Relaxed structures from a DFT study of Pd on Ga's site in GaAs (F-43m)

They can include metastable forms and reference structures, such as a clean host or a free molecule. Learned potentials proposed many of the starting structures, and made any amorphous part.

A periodic cell (As108Ga107Pd, charge -2, net moment 1 μB), relaxed in HSE06:
216
Lattice="0 0 -17.0037 17.0042 0 0 0 -17.0043 0" pbc="T T T"
Ga 11.358 -17 -16.999
Ga 2.787 -14.232 -16.98
Ga 5.658 -11.346 -17.001
Ga 14.177 -8.5 -17.002
Ga 11.341 -5.664 -16.993
Ga 0.005 -5.637 -16.999
Ga 8.505 -2.831 -17.002
Ga 14.214 -2.775 -16.934
As 1.364 -15.688 -15.64
As 7.083 -15.588 -15.589
As 12.774 -15.587 -15.585
As 4.235 -12.77 -15.6
As 9.921 -12.75 -15.586
As 15.583 -12.781 -15.597
As 1.413 -9.925 -15.591
As 7.079 -9.921 -15.588
As 12.757 -9.921 -15.586
As 4.247 -7.079 -15.587
As 9.917 -7.09 -15.585
As 15.591 -7.075 -15.588
As 7.086 -4.253 -15.587
As 1.413 -4.211 -15.591
As 12.754 -4.247 -15.585
As 4.244 -1.422 -15.589
As 9.924 -1.415 -15.586
As 15.598 -1.367 -15.519
Ga 2.811 -16.984 -14.192
Ga 0.024 -14.232 -14.217
Ga 5.657 -14.173 -14.173
Ga 11.35 -14.181 -14.183
Ga 2.828 -11.352 -14.176
Ga 14.185 -11.353 -14.183
Ga 8.499 -11.339 -14.172
Ga 0 -8.5 -14.175
Ga 5.659 -8.504 -14.174
Ga 11.34 -8.506 -14.17
Ga 8.5 -5.671 -14.17
Ga 14.168 -5.662 -14.163
Ga 2.817 -5.645 -14.187
Ga 5.662 -2.825 -14.179
Ga 11.336 -2.839 -14.162
Ga 16.951 -2.82 -14.164
Ga 8.503 0.001 -14.171
Ga 14.148 -0.046 -14.143
As 4.252 -15.594 -12.752
As 9.92 -15.585 -12.753
As 15.576 -15.593 -12.759
As 1.404 -12.771 -12.769
As 7.08 -12.754 -12.757
As 12.756 -12.756 -12.756
As 4.245 -9.926 -12.759
As 9.917 -9.921 -12.755
As 15.587 -9.922 -12.757
As 1.417 -7.079 -12.757
As 7.08 -7.089 -12.755
As 12.751 -7.088 -12.751
As 4.248 -4.247 -12.756
As 1.415 -1.422 -12.76
As 7.086 -1.418 -12.752
As 9.914 -4.257 -12.749
As 15.585 -4.273 -12.726
As 12.714 -1.424 -12.713
Ga 5.667 -17.001 -11.337
Ga 2.831 -14.173 -11.347
Ga 8.499 -14.17 -11.341
Ga 14.18 -14.176 -11.341
Ga 0.003 -11.346 -11.346
Ga 5.664 -11.338 -11.34
Ga 11.339 -11.34 -11.342
Ga 2.83 -8.504 -11.345
Ga 8.501 -8.503 -11.338
Ga 14.172 -8.505 -11.338
Ga 5.662 -5.666 -11.342
Ga 11.338 -5.669 -11.333
Ga 16.998 -5.68 -11.324
Ga 2.825 -2.825 -11.342
Ga 8.501 -2.834 -11.335
Ga 14.165 -2.84 -11.331
Ga -0.001 -0.002 -11.35
Ga 11.317 -0.001 -11.315
As 1.415 -15.588 -9.921
As 7.084 -15.585 -9.92
As 12.752 -15.585 -9.916
As 4.247 -12.754 -9.924
As 9.917 -12.752 -9.923
As 15.587 -12.75 -9.917
As 1.416 -9.921 -9.925
As 7.083 -9.92 -9.921
As 12.751 -9.919 -9.921
As 4.249 -7.089 -9.924
As 9.918 -7.086 -9.918
As 15.584 -7.092 -9.909
As 1.417 -4.253 -9.918
As 7.083 -4.254 -9.921
As 12.751 -4.255 -9.908
As 4.252 -1.418 -9.918
As 9.909 -1.421 -9.904
As 15.587 -1.417 -9.919
Ga 8.499 -17 -8.505
Ga 14.174 -17.002 -8.498
Ga 0.001 -14.171 -8.499
Ga 5.663 -14.17 -8.505
Ga 11.336 -14.167 -8.503
Ga 2.832 -11.339 -8.505
Ga 8.501 -11.337 -8.503
Ga 14.171 -11.332 -8.502
Ga 0 -8.504 -8.504
Ga 5.666 -8.503 -8.503
Ga 11.339 -8.5 -8.5
Ga 2.834 -5.671 -8.504
Ga 8.504 -5.666 -8.5
Ga 14.174 -5.665 -8.493
Ga 0.002 -2.831 -8.499
Ga 5.669 -2.834 -8.503
Ga 11.342 -2.832 -8.492
Ga 2.832 0.001 -8.501
As 4.251 -15.585 -7.084
As 9.912 -15.583 -7.092
As 15.589 -15.586 -7.079
As 1.418 -12.75 -7.083
As 7.081 -12.752 -7.087
As 12.75 -12.747 -7.089
As 4.249 -9.921 -7.087
As 9.918 -9.917 -7.086
As 15.585 -9.906 -7.089
As 1.418 -7.09 -7.087
As 7.086 -7.086 -7.086
As 12.754 -7.082 -7.079
As 4.255 -4.257 -7.09
As 9.924 -4.252 -7.08
As 15.589 -4.246 -7.076
As 1.418 -1.415 -7.08
As 7.1 -1.421 -7.095
As 12.758 -1.415 -7.076
Ga 11.33 -16.994 -5.674
Ga 2.821 -14.181 -5.655
Ga 8.501 -14.167 -5.668
Ga 14.167 -14.162 -5.666
Ga 5.662 -11.34 -5.665
Ga 11.339 -11.332 -5.666
Ga 16.999 -11.323 -5.678
Ga 2.834 -8.506 -5.665
Ga 8.504 -8.5 -5.665
Ga 14.175 -8.491 -5.658
Ga 0.01 -5.664 -5.663
Ga 5.671 -5.669 -5.666
Ga 11.347 -5.659 -5.657
Ga 2.841 -2.839 -5.668
Ga 8.512 -2.832 -5.662
Ga 5.689 -0.001 -5.687
Ga 0.005 -17 -5.647
Ga 14.192 -2.813 -5.642
As 7.088 -15.585 -4.252
As 12.737 -15.581 -4.267
As 9.915 -12.747 -4.254
As 15.586 -12.729 -4.275
As 7.083 -9.919 -4.253
As 12.754 -9.91 -4.25
As 4.253 -7.088 -4.253
As 9.925 -7.082 -4.25
As 7.095 -4.255 -4.253
As 1.419 -4.247 -4.25
As 4.291 -1.424 -4.29
As 1.418 -15.587 -4.23
As 4.248 -12.756 -4.248
As 1.417 -9.921 -4.248
As 15.59 -7.072 -4.24
As 12.763 -4.24 -4.241
As 9.928 -1.415 -4.246
As 15.597 -1.4 -4.219
Ga 2.861 -0.046 -2.856
Ga 8.506 -17.002 -2.83
Ga 14.191 -16.934 -2.813
Ga 5.663 -14.176 -2.824
Ga 11.339 -14.162 -2.838
Ga 16.943 -14.183 -2.831
Ga 2.821 -11.353 -2.82
Ga 8.502 -11.332 -2.833
Ga 14.167 -11.338 -2.837
Ga 0.002 -8.5 -2.827
Ga 5.666 -8.505 -2.832
Ga 11.346 -8.491 -2.829
Ga 2.841 -5.662 -2.836
Ga 8.512 -5.665 -2.83
Ga 14.196 -5.632 -2.808
Ga 0.07 -2.775 -2.79
Ga 5.673 -2.84 -2.839
Ga 11.362 -2.813 -2.812
As 4.245 -15.593 -1.428
As 9.926 -15.586 -1.415
As 15.597 -15.571 -1.407
As 1.407 -12.781 -1.422
As 7.087 -12.75 -1.417
As 12.73 -12.729 -1.418
As 4.247 -9.922 -1.417
As 9.915 -9.906 -1.42
As 15.59 -9.924 -1.415
As 1.416 -7.075 -1.414
As 7.095 -7.092 -1.42
As 12.764 -7.072 -1.414
As 4.278 -4.273 -1.419
As 9.928 -4.246 -1.415
As 15.604 -4.2 -1.4
As 1.484 -1.367 -1.406
As 7.085 -1.417 -1.417
As 12.785 -1.4 -1.407
Ga 14.174 -14.183 -0.061
Ga 2.839 -2.82 -0.053
Ga 8.505 -14.171 0.001
Ga -0.001 -11.362 -0.001
Ga 11.327 -11.323 -0.006
Ga 2.829 -8.5 0
Ga 8.5 -8.504 0
Ga 5.68 -5.679 -0.006
Pd 16.963 -0.067 -0.042
Ga 5.654 -0.002 -0.001

A periodic cell (As108Ga107Pd, charge -1, net moment 2 μB), relaxed in HSE06:
216
Lattice="0 0 -17.0037 17.0042 0 0 0 -17.0043 0" pbc="T T T"
Ga 0.004 -11.333 -17
Ga 11.342 -11.328 -17.002
Ga 2.835 -8.503 -16.998
Ga 14.187 -8.484 -16.978
Ga -0.001 -5.667 -16.98
Ga 5.665 -5.672 -17
Ga 2.816 -2.851 -16.978
Ga 5.66 -0.005 -17.002
As 1.415 -15.59 -15.587
As 7.08 -15.588 -15.59
As 12.748 -15.576 -15.594
As 4.251 -12.758 -15.591
As 15.588 -12.751 -15.586
As 9.92 -12.748 -15.591
As 1.418 -9.917 -15.581
As 7.09 -9.919 -15.591
As 12.758 -9.913 -15.582
As 4.249 -7.086 -15.581
As 9.922 -7.083 -15.587
As 7.082 -4.252 -15.586
As 12.731 -4.243 -15.606
As 4.245 -1.422 -15.582
As 9.908 -1.412 -15.594
As 15.579 -1.394 -15.606
As 15.593 -7.069 -15.547
As 1.401 -4.256 -15.547
Ga 14.161 -16.996 -14.178
Ga 0 -14.172 -14.168
Ga 5.665 -14.174 -14.169
Ga 11.335 -14.163 -14.171
Ga 2.838 -11.34 -14.171
Ga 8.506 -11.333 -14.169
Ga 14.179 -11.328 -14.163
Ga 5.671 -8.506 -14.171
Ga 11.348 -8.49 -14.161
Ga 8.503 -5.668 -14.168
Ga 14.168 -5.609 -14.156
Ga 5.66 -2.843 -14.163
Ga 11.328 -2.825 -14.178
Ga 16.945 -2.831 -14.156
Ga 2.822 -0.012 -14.161
Ga 8.495 0.001 -14.171
Ga 0.034 -8.479 -14.128
Ga 2.81 -5.703 -14.128
As 4.247 -15.592 -12.753
As 9.904 -15.572 -12.759
As 15.585 -15.589 -12.754
As 1.418 -12.754 -12.752
As 7.094 -12.762 -12.757
As 12.756 -12.75 -12.753
As 4.289 -9.957 -12.758
As 9.923 -9.915 -12.753
As 7.085 -7.086 -12.752
As 12.768 -7.073 -12.753
As 9.92 -4.249 -12.754
As 1.404 -1.431 -12.753
As 7.082 -1.42 -12.753
As 12.705 -1.369 -12.766
As 15.594 -9.913 -12.749
As 1.464 -7.133 -12.672
As 4.244 -4.257 -12.748
As 15.517 -4.181 -12.743
Pd 16.985 -5.649 -11.448
Ga 14.124 -2.787 -11.375
Ga 11.311 -16.979 -11.338
Ga 2.833 -14.173 -11.334
Ga 8.5 -14.168 -11.335
Ga 14.172 -14.171 -11.335
Ga 5.688 -11.356 -11.333
Ga 0.006 -11.33 -11.332
Ga 11.343 -11.33 -11.335
Ga 2.881 -8.55 -11.341
Ga 8.505 -8.501 -11.334
Ga 14.201 -8.473 -11.323
Ga 5.661 -5.674 -11.332
Ga 11.347 -5.664 -11.336
Ga 2.804 -2.865 -11.322
Ga 8.502 -2.836 -11.335
Ga 5.662 -0.007 -11.335
Ga 17 -0.01 -11.335
As 15.656 -7.061 -9.951
As 1.392 -4.319 -9.95
As 1.414 -15.59 -9.92
As 7.083 -15.591 -9.919
As 12.752 -15.586 -9.918
As 4.255 -12.759 -9.916
As 9.922 -12.752 -9.919
As 15.589 -12.752 -9.918
As 1.43 -9.926 -9.912
As 7.091 -9.923 -9.916
As 12.763 -9.91 -9.923
As 4.257 -7.098 -9.912
As 9.922 -7.082 -9.92
As 7.084 -4.253 -9.918
As 12.761 -4.241 -9.927
As 4.241 -1.427 -9.922
As 9.918 -1.416 -9.918
As 15.577 -1.425 -9.927
Ga 0.001 -14.172 -8.501
Ga 5.668 -14.176 -8.5
Ga 11.34 -14.169 -8.501
Ga 2.834 -11.343 -8.498
Ga 8.508 -11.336 -8.5
Ga 14.174 -11.331 -8.502
Ga 5.674 -8.502 -8.498
Ga 11.344 -8.499 -8.503
Ga 16.998 -8.496 -8.518
Ga 2.827 -5.661 -8.518
Ga 8.503 -5.669 -8.501
Ga 14.205 -5.68 -8.544
Ga 0.013 -2.868 -8.543
Ga 5.662 -2.838 -8.502
Ga 11.342 -2.841 -8.507
Ga 2.831 -0.007 -8.503
Ga 8.501 -0.004 -8.501
Ga 14.177 -0.005 -8.507
As 4.249 -15.593 -7.084
As 9.919 -15.587 -7.087
As 15.586 -15.588 -7.084
As 1.418 -12.759 -7.079
As 7.086 -12.754 -7.085
As 12.755 -12.75 -7.085
As 4.253 -9.921 -7.083
As 9.924 -9.917 -7.085
As 15.594 -9.921 -7.084
As 1.422 -7.09 -7.092
As 7.09 -7.086 -7.079
As 12.766 -7.077 -7.099
As 4.253 -4.258 -7.084
As 9.919 -4.25 -7.084
As 15.59 -4.253 -7.098
As 1.409 -1.429 -7.099
As 7.082 -1.419 -7.085
As 12.754 -1.418 -7.087
Ga 2.834 -14.177 -5.665
Ga 8.503 -14.171 -5.668
Ga 14.172 -14.167 -5.668
Ga 0 -11.336 -5.667
Ga 5.669 -11.337 -5.667
Ga 11.341 -11.333 -5.667
Ga 2.832 -8.5 -5.67
Ga 8.509 -8.502 -5.665
Ga 14.175 -8.499 -5.676
Ga 0.003 -5.671 -5.681
Ga 5.667 -5.669 -5.667
Ga 11.345 -5.668 -5.675
Ga 2.831 -2.839 -5.676
Ga 8.499 -2.836 -5.668
Ga 14.177 -2.841 -5.677
Ga 0 -0.009 -5.674
Ga 5.665 -0.005 -5.667
Ga 11.337 -0.001 -5.672
As 1.415 -15.595 -4.251
As 7.083 -15.588 -4.253
As 12.752 -15.585 -4.255
As 4.251 -12.755 -4.25
As 9.92 -12.751 -4.253
As 7.087 -9.919 -4.25
As 12.758 -9.914 -4.253
As 9.927 -7.083 -4.251
As 15.59 -7.083 -4.253
As 1.415 -4.254 -4.253
As 12.757 -4.251 -4.252
As 4.246 -1.422 -4.253
As 9.916 -1.416 -4.255
As 15.587 -1.421 -4.252
As 15.587 -12.749 -4.249
As 1.418 -9.918 -4.249
As 4.25 -7.086 -4.249
As 7.08 -4.251 -4.249
Ga -0.001 -14.168 -2.839
Ga 5.667 -14.173 -2.833
Ga 11.337 -14.168 -2.835
Ga 2.834 -11.336 -2.833
Ga 8.505 -11.335 -2.833
Ga 14.174 -11.327 -2.831
Ga 0.001 -8.498 -2.831
Ga 5.668 -8.502 -2.833
Ga 11.346 -8.498 -2.83
Ga 2.83 -5.67 -2.83
Ga 8.5 -5.667 -2.839
Ga 14.175 -5.667 -2.831
Ga -0.001 -2.839 -2.831
Ga 5.659 -2.838 -2.831
Ga 11.335 -2.834 -2.839
Ga 2.83 -0.01 -2.83
Ga 8.499 -0.001 -2.835
Ga 14.17 0.001 -2.839
As 4.248 -15.591 -1.419
As 9.916 -15.585 -1.42
As 15.584 -15.578 -1.427
As 1.417 -12.755 -1.418
As 7.085 -12.753 -1.419
As 12.753 -12.746 -1.42
As 4.251 -9.92 -1.416
As 9.923 -9.916 -1.419
As 15.588 -9.911 -1.408
As 1.414 -7.082 -1.408
As 7.086 -7.085 -1.418
As 12.76 -7.083 -1.409
As 4.242 -4.252 -1.408
As 15.588 -4.252 -1.408
As 9.91 -4.248 -1.427
As 1.415 -1.424 -1.409
As 7.078 -1.417 -1.42
As 12.749 -1.413 -1.425
Ga 11.334 -17.002 -0.003
Ga 16.997 -16.995 -0.01
Ga 2.832 -14.175 0
Ga 8.501 -14.169 0.001
Ga 14.17 -14.163 -0.003
Ga 5.669 -11.337 0
Ga 8.507 -8.5 0.001
Ga 11.326 -5.66 -0.01
Ga 8.495 -2.834 -0.003
Ga 14.163 -2.827 -0.001

A periodic cell (As108Ga107Pd, net moment 3 μB), relaxed in HSE06:
216
Lattice="0 0 -17.0037 17.0042 0 0 0 -17.0043 0" pbc="T T T"
Pd 0.009 -0.008 -16.995
As 1.417 -15.579 -15.587
As 7.084 -15.587 -15.588
As 12.754 -15.587 -15.587
As 9.919 -12.753 -15.587
As 15.587 -12.754 -15.587
As 4.254 -12.749 -15.584
As 1.416 -9.918 -15.587
As 7.085 -9.918 -15.586
As 12.753 -9.919 -15.587
As 4.25 -7.084 -15.587
As 9.918 -7.085 -15.586
As 15.587 -7.084 -15.587
As 12.749 -4.254 -15.585
As 1.415 -4.247 -15.588
As 7.084 -4.25 -15.587
As 4.247 -1.415 -15.588
As 9.918 -1.416 -15.588
As 15.58 -1.417 -15.587
Ga 2.83 -16.999 -14.174
Ga -0.001 -14.17 -14.17
Ga 5.669 -14.171 -14.169
Ga 11.337 -14.17 -14.17
Ga 2.834 -11.334 -14.17
Ga 8.503 -11.337 -14.17
Ga 14.17 -11.337 -14.17
Ga 0 -8.502 -14.17
Ga 5.667 -8.501 -14.17
Ga 11.336 -8.503 -14.17
Ga 2.832 -5.665 -14.172
Ga 8.501 -5.667 -14.17
Ga 14.17 -5.669 -14.17
Ga 5.665 -2.832 -14.172
Ga 11.334 -2.834 -14.17
Ga 16.999 -2.83 -14.174
Ga 8.501 0 -14.17
Ga 14.17 0.001 -14.171
As 4.253 -15.585 -12.751
As 9.918 -15.587 -12.753
As 15.587 -15.587 -12.754
As 7.085 -12.753 -12.752
As 12.753 -12.753 -12.753
As 1.419 -12.749 -12.75
As 4.251 -9.918 -12.753
As 9.919 -9.919 -12.753
As 15.587 -9.919 -12.753
As 1.417 -7.084 -12.754
As 7.084 -7.084 -12.753
As 12.752 -7.085 -12.752
As 9.918 -4.251 -12.753
As 15.585 -4.253 -12.751
As 4.25 -4.25 -12.754
As 1.415 -1.415 -12.757
As 7.084 -1.417 -12.754
As 12.749 -1.419 -12.75
Ga 11.335 -17.002 -11.334
Ga 2.834 -14.171 -11.335
Ga 8.502 -14.17 -11.335
Ga 14.17 -14.171 -11.336
Ga 5.668 -11.336 -11.336
Ga 11.337 -11.337 -11.336
Ga 17.002 -11.335 -11.334
Ga 2.834 -8.501 -11.337
Ga 8.502 -8.502 -11.336
Ga 14.17 -8.502 -11.335
Ga 0 -5.669 -11.335
Ga 5.667 -5.667 -11.337
Ga 11.336 -5.668 -11.336
Ga 2.832 -2.832 -11.339
Ga 8.501 -2.834 -11.337
Ga 14.17 -2.834 -11.335
Ga 0 0 -11.339
Ga 5.669 0 -11.335
As 1.416 -15.587 -9.92
As 7.085 -15.587 -9.918
As 12.753 -15.587 -9.919
As 4.251 -12.753 -9.919
As 9.919 -12.753 -9.918
As 15.587 -12.753 -9.919
As 1.418 -9.918 -9.919
As 7.085 -9.919 -9.919
As 12.753 -9.919 -9.918
As 4.251 -7.084 -9.92
As 9.919 -7.085 -9.919
As 15.587 -7.086 -9.918
As 7.084 -4.251 -9.92
As 12.752 -4.251 -9.919
As 1.417 -4.25 -9.92
As 4.25 -1.417 -9.92
As 9.918 -1.418 -9.919
As 15.587 -1.416 -9.92
Ga 8.503 -17.002 -8.501
Ga 0 -14.171 -8.502
Ga 5.669 -14.17 -8.502
Ga 11.337 -14.17 -8.501
Ga 2.834 -11.336 -8.501
Ga 8.502 -11.336 -8.502
Ga 14.17 -11.337 -8.501
Ga 5.668 -8.502 -8.502
Ga 11.336 -8.502 -8.502
Ga 17.002 -8.503 -8.501
Ga 2.834 -5.667 -8.503
Ga 8.502 -5.668 -8.502
Ga 14.17 -5.669 -8.502
Ga 0 -2.834 -8.503
Ga 5.667 -2.834 -8.503
Ga 11.336 -2.834 -8.501
Ga 2.834 0 -8.503
Ga 14.171 0 -8.502
As 4.25 -15.587 -7.086
As 9.92 -15.587 -7.084
As 15.587 -15.588 -7.085
As 1.417 -12.753 -7.085
As 7.085 -12.753 -7.085
As 12.754 -12.754 -7.084
As 4.251 -9.919 -7.085
As 9.919 -9.919 -7.085
As 15.587 -9.92 -7.084
As 1.418 -7.085 -7.086
As 7.085 -7.085 -7.085
As 12.753 -7.085 -7.085
As 4.251 -4.251 -7.086
As 9.919 -4.251 -7.085
As 15.587 -4.251 -7.086
As 1.416 -1.416 -7.086
As 7.085 -1.418 -7.086
As 12.753 -1.417 -7.085
Ga 5.67 -17.002 -5.669
Ga 2.834 -14.17 -5.667
Ga 8.503 -14.17 -5.667
Ga 14.171 -14.171 -5.666
Ga 0.001 -11.337 -5.667
Ga 5.668 -11.337 -5.668
Ga 11.337 -11.337 -5.667
Ga 2.834 -8.503 -5.668
Ga 8.502 -8.502 -5.668
Ga 14.17 -8.503 -5.667
Ga 5.668 -5.668 -5.668
Ga 11.336 -5.668 -5.668
Ga 17.001 -5.67 -5.669
Ga 2.834 -2.834 -5.67
Ga 8.503 -2.834 -5.668
Ga 14.17 -2.834 -5.667
Ga 0 0 -5.666
Ga 11.337 -0.001 -5.667
As 1.417 -15.587 -4.25
As 7.085 -15.587 -4.251
As 4.251 -12.753 -4.251
As 9.92 -12.754 -4.251
As 1.417 -9.919 -4.251
As 7.085 -9.919 -4.251
As 12.754 -9.92 -4.251
As 4.251 -7.085 -4.252
As 9.919 -7.086 -4.251
As 15.587 -7.086 -4.251
As 1.419 -4.254 -4.255
As 7.085 -4.251 -4.252
As 12.753 -4.251 -4.251
As 4.254 -1.419 -4.255
As 9.919 -1.417 -4.251
As 15.587 -1.417 -4.251
As 12.754 -15.587 -4.25
As 15.587 -12.755 -4.25
Ga 0 -14.176 -2.828
Ga 5.667 -14.17 -2.834
Ga 11.338 -14.171 -2.833
Ga 2.834 -11.337 -2.834
Ga 8.503 -11.337 -2.834
Ga 14.171 -11.338 -2.833
Ga 0 -8.502 -2.833
Ga 5.669 -8.502 -2.834
Ga 11.337 -8.503 -2.834
Ga 2.834 -5.669 -2.834
Ga 8.502 -5.669 -2.834
Ga 14.17 -5.668 -2.834
Ga -0.001 -2.833 -2.834
Ga 5.668 -2.834 -2.834
Ga 11.336 -2.834 -2.834
Ga 2.833 0.001 -2.834
Ga 8.502 0 -2.833
Ga 14.176 -0.001 -2.828
As 4.249 -15.587 -1.417
As 9.919 -15.588 -1.417
As 15.598 -15.599 -1.406
As 1.417 -12.754 -1.417
As 7.085 -12.753 -1.418
As 12.754 -12.755 -1.417
As 4.251 -9.918 -1.417
As 9.92 -9.92 -1.417
As 15.587 -9.92 -1.417
As 1.416 -7.084 -1.417
As 7.085 -7.086 -1.417
As 12.753 -7.086 -1.417
As 4.253 -4.253 -1.419
As 9.918 -4.251 -1.417
As 15.587 -4.25 -1.417
As 1.416 -1.417 -1.424
As 7.084 -1.416 -1.417
As 12.754 -1.417 -1.417
Ga 2.833 -14.17 -0.001
Ga 8.502 -14.171 0
Ga 14.176 -14.177 0
Ga 0 -11.338 0
Ga 5.67 -11.335 -0.003
Ga 11.337 -11.337 0.001
Ga 2.834 -8.502 0
Ga 8.503 -8.503 -0.002
Ga 14.171 -8.503 0
Ga 0 -5.666 0
Ga 5.669 -5.669 0
Ga 11.335 -5.67 -0.003
Ga 2.83 -2.83 -0.005
Ga 8.501 -2.834 0
Ga 14.17 -2.833 -0.001
Ga 5.665 0 0
Ga 11.338 0 0
